DFT results

- Mo at the fcc Ir Σ9 (221)[1-10] symmetric tilt GB, solute coverage of one atom per 0.89 nm²: RPBE (remark: the same calculation in r2SCAN missed its lab check) E_seg at the most favorable segregation site, relative to a substitutional site in bulk Ir (negative if bound) -0.18 eV
- Si-terminated C49-TiSi₂(021) with Ge in place of one Si atom 5.1 Å below the surface, a < c < b setting: rev-vdW-DF2 (remark: this method missed its lab check on pure metals; the real surface would probably be partly covered by its own adatoms) substitutional energy of Ge at the Si site (μ_Ge and μ_Si from the pure solids) 0.30 eV
- rearranged form of fluorinated β-Ga2O3(010), with terminal F and bridging F, recoil ejection of GaF from the surface, kick along the outward normal to the group GaF as a whole with ligands that it shared with its neighbours, which has 2 Ga-O, 3 Ga-F and 1 F-Ga bonds to the surface and whose Ga lies 1.57 Å below the highest atom, 1.37 nm² cell at 0 K, one trajectory after a recoil of 14.49 eV, the departing fragment being the kicked atoms with any ligands that hung on them, less any that have broken away: r2SCAN molecular dynamics E_⊥ of the departing fragment at 9.47 fs 12.55 eV, E_⊥ of the departing fragment at 20.1 fs 9.69 eV, E_⊥ of the departing fragment at 32.06 fs 7.56 eV, E_⊥ of the departing fragment at 44.54 fs 5.50 eV, E_⊥ of the departing fragment at 62.05 fs 2.83 eV, E_⊥ of the departing fragment at 83.26 fs 1.90 eV
- Ru (P63/mmc), solute W on the (0001) surface, unreconstructed, with the B step (close-packed, with a triangular microfacet), on the vicinal (01-19) surface with terraces 10.5 Å wide on average, between A and B steps in turn, one W per 8.1 Å of step, with W in place of a top-layer Ru atom in the terrace's middle: PBEsol height h above the ideal (unrelaxed) terrace -0.05 Å, shortest tungsten-ruthenium distance 2.57 Å
- the aqueous cleavage of the Si-O bond of SiF3-OAl(OH)3⁻ (a cluster model of a silicate of Al) by HF, 3 further explicit waters, etchant at 1 mol/L, associative path: LC-ωPBE-D3(BJ)/SMD//B3LYP-D4 (remark: this method missed its lab check; includes the metal's uptake of water; the metal may hold too few waters; forms with a further bridge, which can be much lower, were left out) Gibbs energy ΔG at 25 °C of the third intermediate (an adduct) referenced to infinitely separated reactants -11.2 kJ mol⁻¹, G(INT4, adduct) − G(separated reactants) at 25 °C -3.9 kJ mol⁻¹, free energy of TS5 (Si-O bond breaking) at 25 °C with respect to the separated reactants 24.4 kJ mol⁻¹, ΔG(separated reactants → product complex) at 25 °C 4.2 kJ mol⁻¹
- gallium arsenide, As_{Ga}-Si_{Ga} complex, charge +1, Cs symmetry, local vibrational mode: the highest of 3, mainly a stretch of As-Si: HSE06 at r2SCAN's lattice (remark: the cell may be too small) vibrational wavenumber in the harmonic approximation using a cell with 64 sites and a single k point 407 1/cm
- bare (111) facet of bixbyite-structured Y₂O₃, reaction Y* + In(CH3)3(g) → [1 In in Y's place]* + Y(CH3)3(g) at a top Y atom (originally bonded to 5 O), 1.94 nm² supercell: RPBE//r2SCAN+rVV10 (remark: not checked against measurements) reaction energy for the conversion step 4.95 eV
- a free-standing (101) film of 6 cation layers cut from tetragonal (P42/nmc) ZrO2, indexed on a 3.6 × 3.6 × 5.2 Å cell, bare, doped with 1 N for O and 1 F for O per 45 Å² cell, dopants in the second cation layer: one-shot HSE06 on r2SCAN+rVV10 orbitals and geometries (remark: not checked against measurements; the k-mesh can miss a band edge) ionization potential (IP) at the face nearest the dopants 7.32 eV, ionization energy I of the face farther from the dopants 7.89 eV, depth of the conduction band minimum below the vacuum level of the face near the dopants 2.14 eV, E_EA at the face opposite the dopant side 2.71 eV, calculated band gap (counting any surface states) 5.2 eV